{"formula": "amorphous InGaZnO4 of low density (5.24 g/cm³)", "case": "In atom (bonded to 6 O; 3.68 Å from the defect) at interstitial H (charge -1; as H on metal; nearest metals In at 1.8 Å, Zn at 2.0 Å, Zn at 2.4 Å, Zn at 2.5 Å and In at 3.2 Å)", "xc": "r²SCAN", "remark": "such values missed their lab check, which had only other elements; a learned potential made the glass; usually not the lowest form at this charge", "¹¹⁵In quadrupolar coupling constant C_Q [MHz]": -153, "asymmetry parameter of the nuclear quadrupole interaction": 0.69}